compound; system; functional; remark; result
interstitial O in amorphous InGaZnO4; at a site where it rests at charge 0 as a peroxide ion, with O bonded to In at 2.16 Å, In at 2.40 Å, and O bonded to Ga at 1.86 Å, In at 2.24 Å, Fermi level at the conduction band minimum, against ½O2; HISS; "a learned potential made the glass; not checked against measurements, and a related check on crystals missed; a single hole may be bound too weakly; one site in one model"; E^f (q = -1) -0.27 eV
the first transition state in the aqueous cleavage of the Hf-O bond of Hf(OH)3-OHf(OH)3 (a cluster model of HfO2) by acetic acid; "3 further explicit waters, etchant at 1 mol/L, a path on which the metal first binds the new group; at this point: Hf-O forms"; ωB97M-V/SMD//B3LYP-D4; -; "WBI of the Hf–O bond to the leaving group 0.45; net atomic charge of the hafnium centre from intrinsic atomic orbitals 1.76 e; IAO partial charge of the leaving oxygen atom -0.82 e; Wiberg bond order (WBO) of the forming hafnium–oxygen bond 0.05"
an isolated pair of neutral Si and Au atoms; lowest electronic state found, the interaction energy over the bare nuclei's repulsion; scalar-relativistic r²SCAN; not checked against measurements; "φ(r = 1.2 Å) 0.00365; φ(r = 1.3 Å) 0.00241; φ(r = 1.4 Å) 0.00153; φ(r = 1.5 Å) 0.000901; φ(r = 1.6 Å) 0.000449; φ(r = 1.8 Å) -0.000103"
surface reaction CH2N(a) → CH2(a) + N(a) on the Si termination of TiSi(210) (unit cell axes b < c < a); -; rev-vdW-DF2; this method missed its lab check; activation energy (Ea) relative to the adsorbed reactant state 1.56 eV
Ga-Ta co-doped m-ZrO2 (P21/c), 6.25 cat% Ga and 6.25 cat% Ta; fully relaxed, single Zr28Ga2Ta2O64 SQS; r²SCAN+rVV10; -; "tr(ε^S)/3 (static, relative) 20.2; smallest principal value of εr^S (static) 16.6; median principal value of the static relative permittivity tensor, constant strain 21.2; largest principal low-frequency dielectric constant, clamped (fixed strain) 22.8"
TMS-functionalized α-cristobalite SiO2(101) with 2.4 O-TMS and 2.4 OH per nm²; "surface O atom (bonded to H and Si, and to Zr of the adsorbate; 3.4 Å below the adsorbate-free surface's top heavy atom) beside intact adsorbed ZrCl4, at a coverage of 0.61/nm²"; HSE06 ΔSCF on r²SCAN+rVV10 geometries; "its lab check passed, but had no case like this; one of several forms of this termination"; "O 1s binding energy (referenced to the vacuum level of the adsorbate-free surface, calibrated to one measured line) 538.84 eV; oxygen 1s core-electron binding energy shift (ΔCEBE) from the same level in the substrate 1.61 eV"
the transition state for diffusion of C into the Rh(111) surface; 1.8 C atoms/nm², between its most stable site up to 2.15 Å deep and that 2.15 to 4.3 Å deep; rev-vdW-DF2; -; "maximum host-atom displacement Δr_max 0.26 Å; strain energy in the host matrix 1.39 eV"
NH* dissociation to H* and N* on the Al/Co-terminated CoAl(110) surface; -; r²SCAN+rVV10//rev-vdW-DF2; "not checked against measurements; the slab's lower magnetic state isn't used"; reaction energy at infinite separation of the adsorbed species -0.30 eV
amorphous In-Ga oxide (In:Ga = 1:1); "In atom (neighbours O at 2.09, 2.10, 2.19 and 2.19 Å; H at 1.79 Å; nearest metal In at 3.25 Å; 1.79 Å from the defect) at an O vacancy holding one H (charge -1; as H on metal; the missing O was bonded to 3 In; nearest metals In at 1.7 Å, In at 1.9 Å, In at 2.4 Å, Ga at 3.4 Å and In at 3.4 Å)"; HSE06 on r²SCAN geometries; "such values missed their lab check, which had only other elements; a learned potential made the glass; metals trap two of the electrons, and in HSE06 such forms are almost never as stable as charge +1"; "¹¹⁵In quadrupole coupling C_Q (eQV_zz/h) -281 MHz; ηQ 0.46"
the gas-phase abstraction IrF6 + CH3 → IrF5 + CH3F; -; ωB97X-D3(BJ); -; "r_C–F (new bond in product 2) 1.39 Å; Mayer bond order of the second product's new carbon–fluorine bond 0.86; q(C) (Hirshfeld, second product) -0.01 e"
a-Zr2Al2O7; reaction Al-O + H2O → Al-OH + H-O of one molecule with one Al-O bond, at a representative 1.81 Å Al–O bond, with the attacked Al coordinated by 5 O, and the leaving O by 1 Al and 2 Zr at 112° and 133° to that bond; PBE0-D3(BJ) on r²SCAN+rVV10 geometries; "a learned potential made the glass; the attacked bond doesn't fully break; a higher saddle may lie on the way"; calculated E_LUMO − E_HOMO at Γ for the TS cell 5.83 eV
interstitial H in a stack of monoclinic HfO2(010) between W(110) electrodes with 5.6 more O per nm²; separation of 1.3 Å from the electrode's top atomic plane facing interface 1, areal concentration 9.4×10¹³ cm⁻²; r²SCAN; "one site in one model; not checked against measurements"; defect formation energy for electrons exchanged with the electrode Fermi level, with respect to H2 molecules -0.55 eV
isolated neutral Ar–Cd atom pair; vs. Ecm, classical scattering on the repulsive part of V(r), lowest state found; scalar-relativistic ωB97M-V; not checked against measurements; "σm at 100 eV 4.26 Å²; σm at 300 eV 2.52 Å²; σm at 1000 eV 1.34 Å²"
amorphous mixed oxide of indium, gallium and zinc in the atomic proportions 1:1:2; "O atom (bonded to 2 In and 1 Zn; 3.45 Å from the defect) at an O vacancy (charge +2; the missing O was bonded to 2 In and 1 Ga; nearest metals In at 2.2 Å, Ga at 2.5 Å, In at 2.5 Å, Zn at 3.4 Å and In at 3.9 Å)"; HSE06 on r²SCAN geometries; "such values missed their lab check; a learned potential made the glass; includes a lasting rearrangement of the glass"; oxygen-17 quadrupolar coupling C_Q 5.35 MHz
gaseous GaF3(thf); name: trifluoro(tetrahydrofuran)gallium; ωB97M-V//ωB97X-D3(BJ); -; "Ga-centred 4s character of the orbital holding the additional electron in the fragmented anion 45 %; Ga-centred 4p character of the orbital holding the additional electron in the fragmented anion 25 %; F-centred 2p character of the orbital holding the additional electron in the fragmented anion 23 %; fraction of the fragmented anion's excess-electron orbital lying outside the occupied free-atom shells 6 %; spatial extent (rms radius) of the excess-electron orbital in the fragmented anion 1.7 Å"
elementary step acac* + O* → CH3C(O)CC(CH3)O* + OH* on the (110) surface of molybdenum; acac: acetylacetonate; rev-vdW-DF2; not checked against measurements; reaction energy at infinite separation of the adsorbed species 0.59 eV
amorphous Ga2O3; "O atom (bonded to 3 Ga; 2.90 Å from the defect) at an O vacancy (charge 0; the missing O was bonded to 3 Ga; nearest metals Ga at 1.6 Å, Ga at 1.6 Å, Ga at 1.9 Å, Ga at 3.4 Å and Ga at 3.5 Å)"; r²SCAN; "not checked against measurements; a learned potential made the glass; with the core hole its sign may differ"; "initial-state O 1s core-level shift (CLS) from the mean O binding energy in the defect-free film 0.68 eV; ΔEB(O 1s, initial state) with respect to the same site in the defect-free cell -0.18 eV"
β-Si3N4(0001) with 6.0 NH2 and 6.0 NH per nm²; "surface N atom (bonded to H and Si, and to 2 B of the adsorbate; donating an H bond to N; level with the adsorbate-free surface's top heavy atom) beside the adsorbed product of the step N-H* + B2H6 → N-B2H5* + H2, coverage 0.67 per nm²"; r²SCAN ΔSCF on r²SCAN+rVV10 geometries; "its lab check passed, but had no case like this; the product may have lower forms"; "N 1s binding energy (referenced to the vacuum level of the adsorbate-free surface, calibrated to one measured line) 402.67 eV; nitrogen 1s core-electron binding energy shift (ΔCEBE) from the same level in the substrate 2.25 eV; initial-state contribution to the N 1s core-level shift relative to the substrate peak 1.60 eV; final-state (screening) contribution to the N 1s binding energy shift from the substrate line 0.65 eV"
otherwise H-terminated 4H-SiC(11-20); reaction H(g) + Cl* → HCl(g) (abstraction by a radical) at a surface Si atom, neighbouring C site occupied by H, cell area 1.07 nm²; r²SCAN+rVV10; not checked against measurements; "adsorption energy before reaction, E(adsorbed) − E(separated) -0.08 eV; overall reaction energy, from separated reactants to separated products 0.24 eV; reaction energy from separated reactants to adsorbed products, before desorption 0.09 eV; desorption energy of the gaseous product 0.15 eV"
bare m-ZrO2(-111) surface; "O atom (bonded to C, and to Zr of the surface; O-C 1.27 Å, O-surface Zr 2.20 Å) of intact adsorbed Mo(CO)6, at a coverage of 0.75/nm²"; PBEsol ΔSCF on r²SCAN+rVV10 geometries; its lab check passed, but had no case like this; "O 1s binding energy (referenced to the vacuum level of the adsorbate-free surface, calibrated to one measured line) 536.29 eV; oxygen 1s core-electron binding energy shift (ΔCEBE) from the same level in the substrate 0.95 eV"
Er-substituted AlN in the layered hexagonal phase, kept flat, with Er at 41.7% cation-site occupancy; fully relaxed, single Al28Er20N48 SQS; r²SCAN+rVV10; not checked against measurements; "a-axis lattice parameter 3.573 Å; unit-cell dimension along the c axis 4.575 Å"
bare Si(100), with buckled dimers (p(2×2)); P atom (bonded to 3 H, and to Si of the surface) of intact adsorbed PH3, coverage 0.85 per nm²; HSE06 ΔSCF on r²SCAN+rVV10 geometries; not checked against measurements; XPS chemical shift of P 2p3/2 vs. P bonded to 3 H in PH3(g) -0.02 eV
amorphous Al2O3 film surface with an areal OH density of 7.2/nm²; "MoOCl4 adsorbed on a full inhibitor layer of butylphosphonic acid (bound by BuPO3H2 + OH* → PC4H10O3* + H2O; 5.4 per nm²), less one molecule per cell,, 1.11 nm² supercell"; rev-vdW-DF2//r²SCAN+rVV10; "not checked against measurements; includes a rearrangement of the surface; one patch of a glass that a learned potential made; the reference layer relaxed to a lower form; the slab has a lower form"; adsorption energy of the intact molecule, negative when bound -0.82 eV
a-InGaO (In:Ga = 3:1); O atom (bonded to 1 In and 2 Ga at 1.84 to 2.18 Å), pristine, quenched model 3; HSE06 on r²SCAN geometries; "such values missed their lab check; a learned potential made the glass"; oxygen-17 quadrupolar coupling C_Q 4.00 MHz
gallium mononitride; Sb substituting for N, charge +1, spin 1/2, about C1 symmetry, nucleus: Ga with 3 N at 1.91 to 1.94 Å and 1 Sb at 2.42 Å, 2.42 Å from the atom with the most spin; HSE06; the isotropic part lacks core polarization; "gallium-69 hyperfine parameter along the principal axis of weakest coupling -11.4 MHz; gallium-69 hyperfine parameter along the principal axis of second-strongest coupling -46.1 MHz; largest-magnitude principal value of the ⁶⁹Ga hyperfine tensor -46.6 MHz"
dissociation step Al(N(CH3)2)Br2_ads → Al(N(CH3)2)Br_ads + Br_ads at the Al-terminated (110) facet of Al3Ta; -; r²SCAN+rVV10//rev-vdW-DF2; the same calculation in rev-vdW-DF2 missed its lab check; "activation energy (Ea) relative to the adsorbed reactant state 0.56 eV; transition-state level on the energy profile, with the gas-phase reactant as zero -2.42 eV"
amorphous mixed oxide of indium, gallium and zinc in the atomic proportions 4:2:3; "In atom (with a share of the trapped electrons; neighbours O at 2.09, 2.16 and 2.33 Å; nearest metal Zn at 2.63 Å; 4.2 Å from the defect) at interstitial H (charge -1; as a hydroxyl; nearest metals Ga at 2.2 Å, Zn at 2.2 Å, Ga at 2.5 Å, Zn at 2.6 Å and In at 3.1 Å)"; HSE06 ΔSCF on r²SCAN geometries; "not checked against measurements; a learned potential made the glass; metals trap two of the electrons, and in HSE06 such forms are almost never as stable as charge +1; includes a lasting rearrangement of the glass; without the cell's charged background, about 0.2 eV higher per unit of positive charge"; In 3d binding energy relative to the average for indium in the defect-free film 0.09 eV
amorphous Ta2O5 with 4.7 OH per nm²; reaction O-H* + Ru(EtCp)(NC4H4) → O-Ru(NC4H4)* + EtCpH (Ru(EtCp)(NC4H4) = (ethylcyclopentadienyl)(pyrrolyl)ruthenium), 1.27 nm² cell, gas at 10 Pa; transition-state theory on optB88-vdW//r²SCAN+rVV10; "r2SCAN+rVV10 missed its lab check on sticking probabilities; one patch of a glass that a learned potential made; the product can fall back, so it assumes a further step that takes 1 s; the slab has a lower form; with estimated vibrations"; "log10 of net reaction events per site per second at 150 °C, disregarding competing reactions -17.4; log10 of net reaction events per site per second at 250 °C, disregarding competing reactions -11.4; log10 of net reaction events per site per second at 350 °C, disregarding competing reactions -6.9; log10 of net reaction events per site per second at 450 °C, disregarding competing reactions -4.3"
elementary step CH3N(CH3)CHO* + * → CH3N(CH)CH3* + O* on Cu(111); -; rev-vdW-DF2; -; "stretched C-O bond length in the TS geometry (bond breaking) 1.98 Å; magnitude of the imaginary frequency at the transition state in the rigid-slab approximation 139 cm-1; net Bader charge on the adsorbate in the activated complex -0.73 e; ZPVE correction to the forward barrier height -0.07 eV"
the aqueous cleavage of the Si-O bond of Si(OH)3-OSi(OH)3 (a cluster model of SiO2) by HF2⁻; 3 further explicit waters, etchant at 1 mol/L, associative path; ωB97M-V/SMD//B3LYP-D4; this method missed its lab check; ΔE_elec of the product complex vs. separated reactants -82.3 kJ mol⁻¹
substitutional Cl on the Se site in freestanding GaSe monolayer; -; r²SCAN+rVV10 with spin–orbit coupling; such values missed their lab check; "trap level Et − Ev (+/0) 1.60 eV; donor ionization energy (+/0) 0.97 eV; (+1/0) transition level referenced to vacuum -4.46 eV; acceptor ionization energy (0/−) 1.86 eV; trap depth Ec − Et (0/−) 0.71 eV; (0/-1) transition level referenced to vacuum -4.20 eV"
interstitial O in amorphous In-Ga oxide (In:Ga = 2:1); charge 0, as a peroxide ion, with O bonded to Ga at 1.96 Å, Ga at 2.23 Å, and O bonded to Ga at 1.96 Å, In at 2.28 Å; r²SCAN; a learned potential made the glass; "interatomic distance in the O–O bond 1.465 Å; highest local vibrational mode frequency of the defect (harmonic, frozen host) 885 cm-1; average partial charge of that oxygen from Bader analysis -0.73 e"